Simulation summary

VMoAs2 in No. 194 by DFT-r2SCAN => volume 16.2 Å³ per atom